DFT results

Compound & Symmetry & System & Functional & Remark & Result \\
\hline
francium rubidium bromide Fr$_4$RbBr$_5$ & Immm & (100) facet, 10.2 Å thick film & PET-MAD-S 1.6 (machine-learned potential) & - & surface energy γ 0.14 J/m^2 \\
Sc6PtSe2 & P-62m & - & MS-B86bl & - & computed energy band gap 0.00 eV \\
intermetallic Zr$_4$MoIn$_3$ & P4/mmm & neutral Mo self-interstitial (Mo$_{i}$), 32 atoms/cell & DFT (r2SCAN) & - & density of electronic states g(E) within roughly 0.4 eV on either side of the Fermi level 0.561 states/eV per atom \\
H$_2$Ti$_6$O$_{13}$ & C2/m & neutral vacancy on the Ti sublattice (V$_{Ti}$) (site 2 of 3), 42 atoms/cell & GAM & - & net spin magnetization integrated over the cell 2 μ_B; maximum spin magnetic moment on a single atom 0.676 μ_B \\
neptunyl difluoride (NpO$_2$F$_2$) & R$\bar{3}$m & sheet, thickness 1 layer & rVV10+SOC & - & net spin moment 0.16 μ_B/atom \\
Ru3Pt2 & I4/mmm & neutral Pt vacancy, 25-atom cell, Pt-rich & DFT (PBEsol) & - & E$_{form}$ 2.46 eV \\
Ba2In & Pnma & (100) surface, 15.7 Å film & DFT (PBEsol) & - & density of electronic states g(E) within roughly 0.2 eV on either side of the Fermi level 1.268 states/eV per atom \\
Fe3PtNi8 & P2/m & neutral Ni vacancy (site 5 of 5), 24-atom cell, from the pure elements & DFT (r2SCAN) & - & E$_{form}$ 1.62 eV \\
manganese iron boride Mn$_2$FeB$_2$ & P4/mbm & - & DFT (PBEsol) & - & softest optical mode frequency at q = 0 (negative if unstable) 207.7 cm⁻¹ \\
monoclinic N$_{2}$SSeTeY$_{4}$ & Cm, #8 & - & WC & - & electron effective mass 0.57 m_e \\
Ba$_2$CaB$_2$S$_6$ & C2/m & (100) facet, 5.0 Å thick film & PBEsol+D3 & - & E$_{vac}$ − E$_{CBM}$ 1.77 eV \\
Ga$_8$PAs$_7$ & P2 & Al on the Ga site (Al$_{Ga}$) (site 3 of 4), 1 out of 16 & DFT (PBEsol) & - & substitution energy -0.24 eV \\
SrPtAs & I41md & - & DFT (LDA) & doubtful: it includes the strain energy of another functional's geometry & heat of formation -1.05 eV atom⁻¹ \\
potassium sodium mercury bromide KNaHg$_2$Br$_6$ & R$\bar{3}$ & - & HSE12+SOC & - & computed energy band gap 3.43 eV \\
Sc4Cu5Ag & Amm2 & - & MACE-MPA-0 (machine-learned potential) & - & aggregate shear-wave velocity V$_S$ 2.613 km/s; Debye temperature derived from elastic moduli 339.9 K \\
thulium manganese germanide TmMn$_2$Ge$_2$ & I4/mmm & - & DFT (PBEsol) & - & V/N 16.1 Å³/atom \\